First-principles data

At the LDA level, CsC4N3 in No. 2 (remark: doubtful: it includes the strain energy of another functional's geometry) shows a formation energy from the elements of 0.11 eV per atom. According to SCAN+rVV10, Ru2IrCuAl2 in No. 22 has a formation energy from the elements of -0.20 eV per atom. At the MS-B86bl level, NiCu3 in I4/mmm shows a formation energy from the elements of 0.03 eV per atom. At the HSE06 level, Ti3Au in No. 123 shows a formation energy from the elements of -0.23 eV per atom. According to SCAN, Cu2Ag in No. 227 (remark: doubtful: it includes the strain energy of another functional's geometry) has a formation energy from the elements of 0.07 eV per atom. At the PBEsol level, BaAgZnGa2 in I-4m2 shows a formation energy from the elements of -0.33 eV per atom. According to rVV10, MgFePt2 in No. 123 has a formation energy from the elements of -0.48 eV per atom. At the PET-OMAD-S (machine-learned potential) level, Ba2CaS3 in No. 164 shows a formation energy from the elements of -2.11 eV per atom. According to LDA, Ga4SnSb2Te in No. 121 has a formation energy from the elements of -0.14 eV per atom. According to HSE06, CaSn3Se4 in Cmmm has a formation energy from the elements of -0.83 eV per atom. According to PBEsol, CsNa2RhCl6 in No. 148 has a formation energy from the elements of -1.45 eV per atom. According to PBEsol, Ba3Mn2O5 in No. 71 (remark: not the ground state) has a formation energy from the elements of -2.23 eV per atom.